First-principles data

| formula | symmetry | system | theory | workfunction [eV] |
|---|---|---|---|---|
| NbTa3C4 | Cmmm, orthorhombic | (010) face, TaNbC2-terminated, with Ta2C2 beneath | r2SCAN | 3.55 |
| HfCo2Si2 | I4/mmm | (101) surface, ending in Si over Co | r2SCAN | 4.92 |
| Si3C | P-4m2 | (001) surface, ending in Si over C | r2SCAN | 4.67 |
| Fe3Zr2Si | P63/mmc, hexagonal | (10-10) face, Zr2Fe-terminated, with 2 Fe beneath | r2SCAN | 3.87 |
| MgCu2-type Pt2Ba | - | (111) face, terminated by half a layer of Pt, with Ba beneath | r2SCAN | 2.42 |
| Ca3Ag3Al | C2/m | (100) surface, ending in CaAl over Ag | r2SCAN | 3.12 |
| Ni4GeSi3 | P21/m | (100) surface, ending in half a plane of GeSi over 4 Ni | r2SCAN | 4.77 |
| IrZr2 | I4/mcm, tetragonal | (110) face, terminated by half a layer of Zr, with Zr beneath | r2SCAN | 3.39 |